With PBEsol, we obtain for Mn2Fe3Pt5 [P4/mmm] (remark: not the ground state) a density of 15.13 g/cm³, a mean distance to the nearest neighbour of 2.660 Å, a lattice constant a of 2.734 Å, a lattice constant c of 18.40 Å and a mean distance from the Pt site to its 12 nearest neighbours of 2.691 Å.

With r2SCAN, we obtain for FeCo3Zn4 [P4/mmm, No. 123] (biaxially strained by +3% in the (001) plane, cell otherwise fixed) a density of states within about 0.2 eV of the Fermi level of 0.436 states/eV per atom, a spin polarisation near the Fermi level of -19.14 %, a largest spin moment on one atom of 2.845 μB and a mean in-plane stress, positive in tension of 8.103 GPa.